Task: estimate the PBE0-D3(BJ) result for the gas-phase reaction SbH2(NCO) → SbH2 + NCO (remark: not checked against measurements).
Answer: ΔH$_{diss}$(298 K) of the bond 309.0 kJ mol⁻¹ and entropy of reaction, ΔS$_{rxn}$ (T = 298 K, P = 1 bar) 147 J/(mol K)

Task: estimate the LC-ωPBE-D3(BJ)/SMD//B3LYP-D4 result for aqueous-phase hydrolytic cleavage of the Ge–Cl bond of Ge(OH)$_3$-Cl with H$_3$O⁺ as the acid (3 additional explicit water molecules, 1 M etchant, associative mechanism) (remark: this method missed its lab check; probably too high, as the hydronium must stay beside the bond).
Answer: ΔG$_{RC}$ relative to isolated reactants (T = 25 °C) 32.5 kJ mol⁻¹, Gibbs free energy of the first transition state (Ge-O bond formation) relative to the separated reactants at 25 °C 51.6 kJ mol⁻¹, G$_{rel}$ of the 1st intermediate (adduct, T = 25 °C, referenced to separated reactants) 48.7 kJ mol⁻¹, ΔG(separated reactants → adduct Int2) at 25 °C 75.6 kJ mol⁻¹, relative Gibbs energy of TS3 (Ge-Cl scission, 25 °C, separated reactants = 0) 82.7 kJ mol⁻¹ and Gibbs free energy of the product complex relative to the separated reactants at 25 °C 57.3 kJ mol⁻¹

Q: What does optB88-vdW//rev-vdW-DF2 give for Pt(CH$_3$) on the silicon-terminated PtSi(011) surface, Miller index referred to axes b < a < c (remark: the same calculation in rev-vdW-DF2 missed its lab check)?
A: The formation energy referenced to solid Pt and gas-phase CH$_4$ and H$_2$ is 0.44 eV.

Q: What does optB88-vdW//rev-vdW-DF2 give for the surface reaction Mo(NH)Cl$_3$(ads) → MoCl$_3$(ads) + NH(ads) on Mo/N-terminated β-Mo$_2$N(001) (remark: the same calculation in rev-vdW-DF2 missed its lab check; the program warned about an electronic state; a much lower path may exist)?
A: The transition-state energy relative to the adsorbed reactant is 1.26 eV.

Q: What does HSE06//r²SCAN+rVV10 give for bare HfO$_2$(001) (monoclinic, rearranged, 11.4 O replaced per nm², 2 F added per O removed) (A = 1.05 nm² per surface cell) (remark: a rebuilt layer, which a real surface needn't reach)?
A: The E$_v$ of the slab's upper half relative to E$_{vac}$ is -8.72 eV and the conduction band edge of the slab's upper half on the absolute (vacuum) scale is -2.42 eV.

Task: estimate the RPBE//r²SCAN+rVV10 result for the reaction O-Zr(NMe2)3* + H2O → O-Zr(NMe2)2(OH)* + HNMe2 (co-reactant's ligand exchange; following O-H* + Zr(NMe2)4 → O-Zr(NMe2)3* + HNMe2; the grafted Zr is bonded to one O and one OH of the surface) on amorphous InGaZnO4 with 6.9 OH per nm² (1.16 nm² cell) (remark: not checked against measurements; one patch of a glass that a learned potential made).
Answer: pre-reaction adsorption energy, negative when bound -0.67 eV, overall reaction energy, from separated reactants to separated products -1.48 eV, E$_{rxn}$ with the gaseous product still adsorbed, relative to the separated reactants -0.77 eV and desorption energy of the gaseous product -0.71 eV

Q: What does harmonic transition-state theory on r²SCAN+rVV10//rev-vdW-DF2 give for the elementary step acac* → CH$_3$CCHC(CH$_3$)O* + O* on Al$_3$Sc(111) terminated by both Al and Sc (acac: acetylacetonate) (remark: the same calculation in rev-vdW-DF2 missed its lab check on barriers)?
A: The decadic logarithm of the forward rate coefficient in s⁻¹ at 200 °C is 9.8, the decadic logarithm of the forward rate coefficient in s⁻¹ at 300 °C is 10.2, the decadic logarithm of the forward rate coefficient in s⁻¹ at 400 °C is 10.5 and the log10 of the reverse reaction rate per site in s⁻¹ at unit coverages and 300 °C is -5.3.

Q: What does PBE0-D3(BJ) give for the gas-phase reaction BH2(nPr) → BH + C3H8?
A: The imaginary frequency of the transition state (absolute value) is 913 cm^-1, the R$_{TS}$(B-H) for bond breaking is 1.282 Å, the R$_{TS}$(B-C) for bond breaking is 2.050 Å and the forming C-H bond length in the transition state is 1.333 Å.

Q: What does r²SCAN + harmonic transition-state theory give for regular O atom near the a-HfO$_2$/a-In$_3$GaZn$_2$O$_8$ interface (0.7 Å into the amorphous In3GaZn2O8 from interface 2, total charge +1, reaction: O-H → H on another O, sought towards the channel's middle) (remark: one path at one site in one model; only H's modes are counted, with one too many at the saddle; no tunnelling; not checked against measurements)?
A: The KIE (k$_H$/k$_D$) of the forward reaction at 125 °C is 2.1 and the KIE (k$_H$/k$_D$) of the forward reaction at 400 °C is 1.5.

Task: estimate the r²SCAN+rVV10 result for SiH3 adsorbed on hydroxylated monoclinic ZrO2(-111), with 4.5 bridging OH per nm² (coverage 0.75 per nm², intact) (remark: a bond of the surface opens).
Answer: E$_{def}$(surface) 1.85 eV, adsorbate deformation energy 0.52 eV, interaction energy of the strained adsorbate and surface in the distortion/interaction analysis -3.90 eV, change in nonlocal dispersion energy on adsorption -0.19 eV, change in zero-point vibrational energy on adsorption 0.16 eV and highest adsorbate harmonic frequency 2107 cm^-1

Q: What does HSE06 ΔSCF on r²SCAN+rVV10 geometries give for a Cl atom (bonded to Al of the surface) of the adsorbed product of the step SiMe3Cl → SiMe3* + Cl* on clean α-Al$_2$O$_3$(0001) slab (adsorbate coverage of 0.73 per nm²) (remark: its lab check passed, but had no case like this; the product may have lower forms)?
A: The Cl 2p3/2 core-level binding energy (CLBE, from the surface's pre-adsorption vacuum level, aligned to one measured peak) is 202.99 eV.

Task: estimate the r²SCAN-D4//ωB97X-D3(BJ) result for the gas-phase dissociative ionization e⁻ + GaF3 → GaF2 + F⁺ + 2 e⁻ (remark: not checked against measurements).
Answer: thermochemical threshold at 0 K 22.56 eV

Q: What does HSE give for polar orthorhombic (Pca21) HfO2 with Ga on 18.8% of the cation sites and compensating vacancies on 4.69% of the O sites (stress-free, one quasi-random Hf26Ga6O61 cell) (remark: not checked against measurements)?
A: The direction-averaged optical permittivity is 4.24.

Q: What does BEEF-vdW on rescaled rev-vdW-DF2 geometries give for one Ru atom replacing one Si atom 4.1 Å under the Si-terminated (10$\bar{1}$2) face of NbSi$_2$ (remark: the same calculation in rev-vdW-DF2 missed its lab check on pure metals)?
A: The Ru_Si defect formation energy with chemical potentials from solid Ru and solid Si is 1.83 eV.

Q: What does ωB97M-V//ωB97X-D3(BJ) give for gaseous SiCl(NHtBu) (name: (tert-butylamido)chlorosilicon) (remark: not checked against measurements)?
A: The adiabatic ionization potential is 8.50 eV.

Task: estimate the scalar-relativistic ωB97M-V result for an isolated neutral Al–Zn atom pair (lowest state found, E(AB) − E(A) − E(B)) (remark: not checked against measurements).
Answer: interatomic potential at 1.1 Å 39.50 eV, interatomic potential at 1.2 Å 26.78 eV, interatomic potential at 1.3 Å 18.62 eV, interatomic potential at 1.4 Å 13.15 eV, interatomic potential at 1.5 Å 9.252 eV and interatomic potential at 1.6 Å 6.393 eV

Task: estimate the PBEsol on rescaled r²SCAN geometries result for an isolated [110] nanowire with a diameter of 0.86 nm, made of NiAl in Pm$\bar{3}$m, #221 (20 atoms per unit cell, composition Al$_{10}$Ni$_{10}$, T = 300 K, transport along the wire axis) (remark: not checked against measurements).
Answer: ballistic electrical conductance for a chemical potential shift of -0.2 eV 3.49 G₀, ballistic electrical conductance for a chemical potential shift of -0.1 eV 5.21 G₀, ballistic electrical conductance for a chemical potential shift of +0.1 eV 5.92 G₀ and ballistic electrical conductance for a chemical potential shift of +0.2 eV 7.63 G₀

Q: What does r²SCAN+rVV10//rev-vdW-DF2 give for CH$_3$NHCH$_2$* dissociation to CH$_3$NHCH* + H* at the (110) surface of tungsten (remark: not checked against measurements)?
A: The ΔE$_r$ (each adsorbed species calculated separately) is -0.56 eV.

Q: What does HSE06 on r²SCAN geometries give for an O atom (bonded to 1 In and 4 Zn; to 1 In and 3 Zn without the defect; 3.08 Å from the defect) at an O vacancy holding one H (charge +1; as H on metal; the missing O was bonded to 2 In and 2 Zn; nearest metals In at 2.1 Å, Zn at 2.2 Å, In at 2.5 Å, Zn at 2.7 Å and Zn at 2.7 Å) in In-Zn-O in the amorphous phase (In:Zn at. ratio 1:3) (remark: such values missed their lab check; a learned potential made the glass)?
A: The C_Q(¹⁷O) is -2.70 MHz.

Task: estimate the r²SCAN+rVV10 result for erbium-doped HfO$_2$ in the polar Pca2_1 phase, Er on 6.25% of cation sites with compensating V_O on 1.56% of O sites (zero stress, single Hf$_{30}$Er$_2$O$_{63}$ SQS, homogeneous polarization switching via Pbcm, O ions crossing the cation planes) (remark: not checked against measurements).
Answer: energy barrier to polarisation reversal, ΔE$_b$ 164.9 meV per formula unit, ΔE(reversed − initial), same dopant site occupancy 2.9 meV per formula unit and P$_s$ = ΔP/2 along the c axis 67.2 μC cm⁻²

Task: estimate the HSE result for Cr substituting for Si (CrSi) in sinoite (Si$_2$N$_2$O) (lowest-energy configuration for each charge state) (remark: the supercell may bias an open shell's anisotropy; not checked against measurements).
Answer: lowest principal value of the force dipole tensor at defect charge q = 0 (positive when it dilates the crystal) 2.4 eV, median of the three elastic dipole tensor eigenvalues for the defect with charge 0 (positive when the crystal tends to expand) 5.0 eV and highest principal component of the elastic dipole tensor, P$_{max}$ (charge state 0, positive for expansion of the host) 7.7 eV

Task: estimate the PBEsol ΔSCF on r²SCAN+rVV10 geometries result for an O atom (in C2H5O; bonded to C, and to Ir of the surface) of reacted Si(OEt)4 (split into C6H15O3Si (on Ir and O) and C2H5O (on Ir)) on Ir(111), with a quarter layer of O in fcc hollows (2×2) (coverage 0.98 per nm²) (remark: its lab check passed, but had no case like this; other products may be lower).
Answer: O 1s core-level binding energy relative to E$_F$ (calibrated against one experimental peak) 529.85 eV

Task: estimate the LC-ωPBE-D3(BJ)/SMD//B3LYP-D4 result for OH⁻-mediated Si–O bond breaking with N(CH$_3$)$_4$⁺ participation in the SiO$_2$ model compound SiF$_3$-OSi(OH)$_3$ in water (associative reaction path, 1 M etchant as a preformed complex, 3 added explicit waters) (remark: this method missed its lab check; the vibrations don't confirm a saddle).
Answer: G$_{rel}$ of the 4th TS (Si–O bond-breaking step, 25 °C, separated reactants as reference) -37.1 kJ mol⁻¹

Task: estimate the LC-ωPBE-D3(BJ)/SMD//B3LYP-D4 result for the aqueous cleavage of the Si-Si bond of SiH2(OH)-SiH2CH3 (a cluster model of carbon-doped silicon) by HF (3 additional explicit water molecules, 1 M etchant, associative mechanism) (remark: this method missed its lab check; the change with temperature is unreliable).
Answer: decadic logarithm of the Eyring–Polanyi rate per bond in s⁻¹ at 80 °C with etchant at 1 mol dm⁻³ -5.7

Task: estimate the vdW-DF2 result for SiMeCl3 adsorbed on bare cubic TaN(100), distorted (coverage 0.65 per nm², reacted: split into SiCH3Cl2 (on Ta) and Cl (on Ta), 1 Si-Cl bond opened) (remark: the same calculation in r2SCAN+rVV10 missed its lab check; the thin slab distorts; the surface is metastable, as it has a lower form; other products may be lower).
Answer: adsorption energy of the reacted state relative to the gas-phase molecule (negative if exothermic) -2.89 eV

Q: What does r²SCAN give for O vacancy near the amorphous SiO$_2$/amorphous InGaZnO$_4$ interface (2.2 Å deep in a-InGaZnO$_4$ from interface 1, bonded to 1 Ga, 1 In and 1 Zn, for E$_F$ at the valence band edge of a-InGaZnO$_4$ and O$_2$ molecules as the reservoir) (remark: one site in one model; not checked against measurements)?
A: The formation energy of the +1 charge state is 2.82 eV and the formation energy of the 0 charge state is 3.82 eV.

Task: estimate the r²SCAN with semicore states result for an In atom (bonded to 5 O at 2.10 to 2.20 Å) in amorphous multicomponent oxide with In, Ga and Zn cations in a mole ratio of 4:2:3 (undefected host, quenched structure no. 3) (remark: such values missed their lab check, which had only other elements; a learned potential made the glass).
Answer: indium-115 quadrupolar coupling C_Q 219 MHz

Q: What does transition-state theory with Eckart tunneling on r²SCAN-D4//ωB97X-D3(BJ) give for the gas-phase reaction SiCl3(CH2CH2CH3) + SiH(NH2)3 → SiHCl2(CH2CH2CH3) + SiCl(NH2)3 (second reactant: a molecular model of a hydride on nitride; surface modeled: silicon nitride) (remark: not checked against measurements)?
A: The common logarithm of the high-pressure limiting rate coefficient in cm³ molecule⁻¹ s⁻¹ at 100 °C is -32.5, the common logarithm of the high-pressure limiting rate coefficient in cm³ molecule⁻¹ s⁻¹ at 200 °C is -29.0, the common logarithm of the high-pressure limiting rate coefficient in cm³ molecule⁻¹ s⁻¹ at 300 °C is -26.7 and the common logarithm of the high-pressure limiting rate coefficient in cm³ molecule⁻¹ s⁻¹ at 400 °C is -25.1.

Q: What does ωB97M-V/C-PCM//B3LYP-D4 give for the aqueous cleavage of the Si-O bond of Si(CH3)2(OH)-OH (a cluster model of a low-k organosilicate) by HF (3 further explicit waters, etchant at 1 mol/L, associative path) (remark: this method missed its lab check; in ωB97M-V/SMD it lies below a neighboring minimum, so is no barrier from that side)?
A: The G$_{rel}$ of the second TS (Si–O bond rupture with 2 H transfers, 25 °C, isolated reactants = 0) is 83.2 kJ mol⁻¹.

Q: What does rev-vdW-DF2 give for one aluminum atom on an unsupported 1H-TaS$_2$ monolayer with a pair of sulfur vacancies stacked directly above one another in the two faces (at the transition state for crossing the sheet)?
A: The normal distance to the central plane of the 2D layer is 1.24 Å, the Bader effective charge of Al, positive for electron loss is 0.81 e, the site-projected moment of Al (Hirshfeld scheme) is 0.00 μB, the total magnetization is 0 μB, the r$_{min}$(Al–S) is 2.45 Å and the r$_{min}$(Al–Ta) is 2.69 Å.

Q: What does r²SCAN on HSE06 geometries give for interstitial C (C$_\text{i}$) in zinc-blende SiGe (an ordered alloy, charge -1, spin 1/2, about Cs symmetry, nucleus: Si with 4 Ge at 2.38 to 2.40 Å, 5.74 Å from the atom with the most spin, mean of 4 alike) (remark: the isotropic part lacks core polarization)?
A: The isotropic part of the ²⁹Si hyperfine tensor is -21.5 MHz and the ²⁹Si dipolar hyperfine coupling T (A∥ = a$_{iso}$ + 2T) is -1.40 MHz.

Q: What does RPBE//rev-vdW-DF2 give for AlH(CH$_3$)$_2$I on the γ-TiAl(110) surface terminated by Al (remark: the same calculation in rev-vdW-DF2 missed its lab check; an adsorbate has partly split; some starts fell apart, so it may be short-lived)?
A: The ΔE$_f$ [Al(s), CH$_4$(g), HI(g), H$_2$(g) reference] is 0.12 eV.